Calculated properties

At the r²SCAN level, Ru on Al's site in Ga3AlP4 (P-43m) (an ordered alloy) (remark: this charge state isn't settled) shows a Bader charge of the Ru atom (defect charge -1) of 0.16 e.
According to r2SCAN+rVV10, interstitial Ru in Ge4SeS3 (P-1) (an ordered alloy) has a Bader charge of the Ru atom (defect charge +2) of 0.14 e, a Bader charge of the Ru atom (defect charge +1) of 0.13 e, a Bader charge of the Ru atom (defect charge 0) of 0.03 e, a Bader charge of the Ru atom (defect charge -1) of -0.01 e and a Bader charge of the Ru atom (defect charge -2) of -0.09 e.